DFT results

ordered Ga0.75Al0.25P [P-43m, no. 215], substitutional Mo impurity at the Ga site (Mo_Ga), atomically ordered alloy by r2SCAN → Bader charge on Mo for defect charge state q = +1 1.09 e, Bader charge on Mo for defect charge state q = 0 0.95 e, Bader charge on Mo for defect charge state q = -1 0.80 e